crystal & space group & method & near-Fermi-level density of states (DOS, window half-width ≈ 0.2 eV) [states/eV per atom] \\
\hline
SrFeCoSi2 & I-4m2 & DFT-HSE06 & 0.400 \\